First-principles data

At the B3LYP-D4/C-PCM level, the second TS in the oxidation of the Si-Ge linkage of the Si(GeH$_{3}$)(OH)$_{2}$-GeH$_{3}$ SiGe cluster by anionic HO$_{2}$⁻ in aqueous solution (4 further explicit waters, etchant at 1 mol/L, multistep oxidation; at this point: Ge-O forms, Si-Ge breaks, O-O breaks and H transfer) shows a distance between the central Si and the leaving Ge of 2.550 Å and a modulus of the imaginary frequency ω$_{i}$ of 462 cm⁻¹.